DFT results

rev-vdW-DF2 predicts that a stack of MoSe2, WSe2 and WSe2 (bottom to top) in AbA BcB CaC stacking (sites lettered from the bottom, anions in capitals, strained to a common lattice) (remark: not checked against measurements) has an interlayer gap d between layers 1 and 2 from the bottom, measured between facing atomic planes of 3.170 Å and an interlayer gap d between layers 2 and 3 from the bottom, measured between facing atomic planes of 3.184 Å.
optB86b-vdW predicts that a 5-layer stack of BN in Ab Bc Cb Bc Cb stacking (sites lettered from the bottom, anions in capitals) (remark: not checked against measurements) has an interlayer gap d between layers 1 and 2 from the bottom, measured between facing atomic planes of 3.259 Å, an interlayer gap d between layers 2 and 3 from the bottom, measured between facing atomic planes of 3.263 Å, an interlayer gap d between layers 3 and 4 from the bottom, measured between facing atomic planes of 3.259 Å and an interlayer gap d between layers 4 and 5 from the bottom, measured between facing atomic planes of 3.270 Å.
rev-vdW-DF2 predicts that a 3-monolayer-thick WS2 film stacked as AbA BaB AbA (sites lettered from the bottom, anions in capitals) (remark: not checked against measurements) has an interlayer gap d between layers 1 and 2 from the bottom, measured between facing atomic planes of 3.056 Å and an interlayer gap d between layers 2 and 3 from the bottom, measured between facing atomic planes of 3.056 Å.
optB86b-vdW predicts that a stack of α-In2Se3-type In2S3 (fourfold side down), α-In2Se3-type In2S3 (fourfold side down) and α-In2Se3-type In2S3 (fourfold side up) (bottom to top) in AbBcA BcCaB CbAaC stacking (sites lettered from the bottom, anions in capitals) (remark: not checked against measurements; rough, as the gap is nearly or fully closed) has an interlayer gap d between layers 1 and 2 from the bottom, measured between facing atomic planes of 2.882 Å and an interlayer gap d between layers 2 and 3 from the bottom, measured between facing atomic planes of 2.884 Å.
r2SCAN+rVV10 gives 4L-MoSe2 (AbA/BcB/CaC/BcB) (sites lettered from the bottom, anions in capitals) an interlayer gap d between layers 1 and 2 from the bottom, measured between facing atomic planes of 3.251 Å, an interlayer gap d between layers 2 and 3 from the bottom, measured between facing atomic planes of 3.245 Å and an interlayer gap d between layers 3 and 4 from the bottom, measured between facing atomic planes of 3.252 Å.
optB86b-vdW gives a 5-layer stack of WSe2 in AbA BcB CaC AcA CbC stacking (sites lettered from the bottom, anions in capitals) (remark: not checked against measurements) an interlayer gap d between layers 1 and 2 from the bottom, measured between facing atomic planes of 3.198 Å, an interlayer gap d between layers 2 and 3 from the bottom, measured between facing atomic planes of 3.198 Å, an interlayer gap d between layers 3 and 4 from the bottom, measured between facing atomic planes of 3.188 Å and an interlayer gap d between layers 4 and 5 from the bottom, measured between facing atomic planes of 3.199 Å.
optB86b-vdW predicts that a 4-layer stack of H-MoTe2 in AbA CaC BcB CbC stacking (sites lettered from the bottom, anions in capitals) (remark: not checked against measurements) has an interlayer gap d between layers 1 and 2 from the bottom, measured between facing atomic planes of 3.447 Å, an interlayer gap d between layers 2 and 3 from the bottom, measured between facing atomic planes of 3.452 Å and an interlayer gap d between layers 3 and 4 from the bottom, measured between facing atomic planes of 3.408 Å.
r2SCAN+rVV10 gives a stack of α-In2Se3 (fourfold side down), α-In2Se3 (fourfold side up) and α-In2Se3 (fourfold side down) (bottom to top) in AbBcA CbAaC BcCaB stacking (sites lettered from the bottom, anions in capitals) (remark: not checked against measurements) an interlayer gap d between layers 1 and 2 from the bottom, measured between facing atomic planes of 3.064 Å and an interlayer gap d between layers 2 and 3 from the bottom, measured between facing atomic planes of 3.129 Å.
rev-vdW-DF2 gives an AbA CaC AbA stacked MoS2/MoS2/WS2 heterostructure with WS2 on top (sites lettered from the bottom, anions in capitals, strained to a common lattice) (remark: not checked against measurements) an interlayer gap d between layers 1 and 2 from the bottom, measured between facing atomic planes of 3.019 Å and an interlayer gap d between layers 2 and 3 from the bottom, measured between facing atomic planes of 3.039 Å.
optB86b-vdW predicts that a 4-layer stack of GaSe in AbbA BccB AbbA BccB stacking (sites lettered from the bottom, anions in capitals) (remark: not checked against measurements) has an interlayer gap d between layers 1 and 2 from the bottom, measured between facing atomic planes of 3.212 Å, an interlayer gap d between layers 2 and 3 from the bottom, measured between facing atomic planes of 3.209 Å and an interlayer gap d between layers 3 and 4 from the bottom, measured between facing atomic planes of 3.213 Å.
rev-vdW-DF2 predicts that a 3-layer stack of GaS in AbbA BccB CbbC stacking (sites lettered from the bottom, anions in capitals) (remark: not checked against measurements) has an interlayer gap d between layers 1 and 2 from the bottom, measured between facing atomic planes of 3.121 Å and an interlayer gap d between layers 2 and 3 from the bottom, measured between facing atomic planes of 3.153 Å.
optB86b-vdW predicts that a 5-layer stack of MoS2 in AbA BcB CaC BcB CbC stacking (sites lettered from the bottom, anions in capitals) (remark: not checked against measurements) has an interlayer gap d between layers 1 and 2 from the bottom, measured between facing atomic planes of 3.035 Å, an interlayer gap d between layers 2 and 3 from the bottom, measured between facing atomic planes of 3.034 Å, an interlayer gap d between layers 3 and 4 from the bottom, measured between facing atomic planes of 3.035 Å and an interlayer gap d between layers 4 and 5 from the bottom, measured between facing atomic planes of 3.060 Å.
LDA predicts that 3L InSe (AbbA BccB CaaC) (sites lettered from the bottom, anions in capitals) (remark: not checked against measurements) has an interlayer gap d between layers 1 and 2 from the bottom, measured between facing atomic planes of 2.871 Å and an interlayer gap d between layers 2 and 3 from the bottom, measured between facing atomic planes of 2.871 Å.